First-principles data

Compound  Space group  Case  Theory  Remark  Formation energy [eV]
Cd₅Hg₂ZnS₈  P1  neutral antisite mercury on the cadmium sublattice (Hg_{Cd}) (site 4 of 5), relative to the pure elements, supercell of 32 atoms  r2SCAN+rVV10  doubtful: it includes the strain energy of another functional's geometry  1.2
Pt5AlSn  P4/mmm  neutral Al vacancy, 28-atom cell, from the pure elements  DFT-PBEsol  -  4.5
ZrTiNb2N4  P3m1  neutral Ti-on-Zr antisite, 32-atom cell, from the pure elements  DFT-r2SCAN  -  -0.1
PdNi₅Se₈  I-4m2  neutral vacancy on the selenium sublattice (V_{Se}) (next to 4 Ni), relative to the pure elements, supercell of 28 atoms  DFT-PBEsol  -  1.8
barium hexafluoroplumbate (BaPbF₆)  R-3m  neutral hydrogen at an interstitial site (Hᵢ), relative to the pure elements, supercell of 24 atoms  PBEsol+D3  doubtful: it includes the strain energy of another functional's geometry  -1.0
W₂CrS₄Se₂  P3m1  neutral vacancy on the sulfur sublattice (V_{S}) (site 3 of 4), relative to the pure elements, supercell of 36 atoms  r2SCAN+rVV10  doubtful: the cells may be in different spin or electronic states, so their differences needn't come from the stated change  3.8
LaAgOSe  P4/nmm  neutral Se vacancy, 32-atom cell, from the pure elements  r2SCAN-L  doubtful: it includes the strain energy of another functional's geometry  2.2
Li₂PdSb  F-43m  neutral vacancy on the lithium sublattice (V_{Li}) (next to 4 Li and 4 Sb), relative to the pure elements, supercell of 32 atoms  DFT-r2SCAN  -  1.0